LaTiN2 (space group P4/mmm), on the lattice of LaMoN2 / HSEsol+SOC / N(E) within ~0.2 eV of EF 0.228 states/eV per atom / ⟨vF⟩ 4.624 10⁵ m/s
orthorhombic Ta3WSi2 (space group Fmm2) / DFT-LDA / N(E) within ~0.2 eV of EF 0.746 states/eV per atom
tetragonal CuHf2As3 (space group P-4m2) / GGA-PBEsol / N(E) within ~0.2 eV of EF 0.385 states/eV per atom / GH 55.31 GPa / Young's modulus (Voigt–Reuss–Hill average) 145.1 GPa / C11 203.5 GPa / C12 97.22 GPa / C13 86.17 GPa
orthorhombic BaPdAgSnGe (space group Imm2) / HSEsol / N(E) within ~0.2 eV of EF 0.409 states/eV per atom
MoNiGa (space group P-62m) / r²SCAN / N(E) within ~0.2 eV of EF 1.169 states/eV per atom
monoclinic TaAu5 (space group C2/m), at 12 GPa / MS1 / N(E) within ~0.2 eV of EF 0.412 states/eV per atom
HfAg5 (space group P4/mmm), +2% biaxial strain in the (001) plane, other dimensions held / PBEsol+SOC / N(E) within ~0.2 eV of EF 0.575 states/eV per atom
tetragonal PtRh4Ti5 (space group P4/mmm) / OFR2 / N(E) within ~0.2 eV of EF 1.150 states/eV per atom
tetragonal AgTl2AsTe2 (space group I-4m2) / HSE / N(E) within ~0.2 eV of EF 0.034 states/eV per atom
monoclinic TaWMoP3 (space group Cm) / GGA-PBEsol / N(E) within ~0.2 eV of EF 0.484 states/eV per atom / GH 139.9 GPa / Young's modulus (Voigt–Reuss–Hill average) 350.3 GPa / direction-averaged ωp 4.811 eV / direction-averaged ρλ 11.37 10⁻¹⁶ Ω m² / ν_VRH 0.252
NaCl-type GaTe, -3% uniaxial strain along [111] / rMS-RPBEl / N(E) within ~0.2 eV of EF 0.395 states/eV per atom / ⟨vF⟩ 11.50 10⁵ m/s / E_strained − E_unstrained 1.623 meV per atom / uniaxial stress (+ tensile, − compressive) -0.988 GPa
bcc K, +2% biaxial strain in the (001) plane / r²SCAN / N(E) within ~0.2 eV of EF 0.713 states/eV per atom / ⟨vF⟩ 8.867 10⁵ m/s / direction-averaged ωp 4.228 eV / intraband plasma energy for polarisation parallel to the basal plane 4.227 eV / ħω_p,c 4.231 eV / direction-averaged ρλ 23.04 10⁻¹⁶ Ω m²; vs measured: unstrained K (Im-3m): plasma energy = 3.9 eV, plasma energy = 3.84 eV (300 K, extrapolated from infrared, Drude fit from infrared), plasma energy = 3.94 eV (from optical plasma edge, core polarisation neglected)
hexagonal BaZnGe (space group P6_3/mmc), +0.8% biaxial strain in the (0001) plane / HSEsol / N(E) within ~0.2 eV of EF 0.111 states/eV per atom / E_strained − E_unstrained 1.063 meV per atom / mean in-plane normal stress in the tension-positive convention 0.852 GPa
tetragonal BaMgCu (space group P4/nmm) / HISS / N(E) within ~0.2 eV of EF 0.748 states/eV per atom
1T-NbTe2, at 0.5 GPa / BEEF-vdW / N(E) within ~0.2 eV of EF 0.707 states/eV per atom / ⟨vF⟩ 4.138 10⁵ m/s
tetragonal CaCuGeH (space group P4/nmm) / rev-vdW-DF2 / N(E) within ~0.2 eV of EF 0.341 states/eV per atom
hexagonal ZrAuIn (space group P6_3mc) / vdW-DF3-opt2 / N(E) within ~0.2 eV of EF 0.340 states/eV per atom
monoclinic Ag4Al (space group C2/m), on the lattice of Ag4In / r²SCAN / N(E) within ~0.2 eV of EF 0.286 states/eV per atom / direction-averaged ωp 8.046 eV / direction-averaged ρλ 9.914 10⁻¹⁶ Ω m²
tetragonal BaZnIn3 (space group I4mm) / HISS / N(E) within ~0.2 eV of EF 0.259 states/eV per atom
rhombohedral SrCuZnGa (space group R3m) / r²SCAN+rVV10 / N(E) within ~0.2 eV of EF 0.553 states/eV per atom / ⟨vF⟩ 5.106 10⁵ m/s
cubic Cu6Zn2N (space group Fm-3m) / r²SCAN / N(E) within ~0.2 eV of EF 0.364 states/eV per atom
hexagonal TaW2MoP4 (space group P-6m2) / PBEsol+SOC / N(E) within ~0.2 eV of EF 0.417 states/eV per atom
rhombohedral GaGeSi6 (space group R3) / vdW-DF / N(E) within ~0.2 eV of EF 0.189 states/eV per atom
tetragonal TaRu5Si4 (space group P4/mmm), at 8 GPa / HSEsol / N(E) within ~0.2 eV of EF 0.272 states/eV per atom